formula; symmetry; theory; optical absorption per unit volume of a small spherical particle in water between 400 and 700 nm [μm²/μm³]; optical absorption per unit volume of a small spherical particle in water between 700 and 1350 nm [μm²/μm³]
Sb3AsTe3; R-3m, no. 166; r2SCAN+rVV10; 7.1; 1.8
AgNb2Se2S4; C2/m; r2SCAN+rVV10; 14; 6.2
WRh2Pd4; C2/m, no. 12; DFT (r2SCAN); 8.1; 2.7
TiNbCrIr; F-43m, no. 216; DFT (r2SCAN); 8.6; 2.1
Zr4CoP; P4/mcc, no. 124; DFT (r2SCAN); 14; 4.7
SrNi2Ga2; P4/nmm, no. 129; DFT (r2SCAN); 26; 4.9
Hf4InSnC2; P-6m2, no. 187; DFT (r2SCAN); 15; 5.4
Y2IrSi2; P4/mbm, no. 127; DFT (r2SCAN); 11; 6.6
Sc3MgPd12; P4/mmm, no. 123; DFT (r2SCAN); 10; 7.2
Pt2CuIn4; R-3m, no. 166; DFT (r2SCAN); 21; 3.1
Ti3Nb2Ga2; R-3m, no. 166; DFT (r2SCAN); 12; 4.1
BaCa2LaPt; P4/mmm, no. 123; DFT (r2SCAN); 33; 8.2
Ba2Mg6Si3; P-62m; DFT (r2SCAN); 12; 4.1
Pd8GaSn2; Immm, no. 71; DFT (r2SCAN); 23; 5.4
Sc4ZrIr5; P4/mmm, no. 123; DFT (r2SCAN); 20; 3.7
BaPd6Ag6; Immm, no. 71; DFT (r2SCAN); 23; 5.9
NiCu3; Pm-3m; DFT (r2SCAN); 18; 4.7
Pt5ZnAs; P4/mmm; DFT (r2SCAN); 11; 2.6
Ca2InSi; Amm2; DFT (r2SCAN); 16; 5.3
Y2Ge5; Pmmn, no. 59; DFT (r2SCAN); 17; 4.1
Zn2Ga; I4/mmm; DFT (r2SCAN); 5.4; 2.6
tetragonal Pt3Al; P4/mbm, no. 127; DFT (r2SCAN); 11; 4.5
La2Zn4GaSi3; P-4m2; DFT (r2SCAN); 12; 4.4
BaAu6Ga2Ge2; P-1; DFT (r2SCAN); 17; 4.9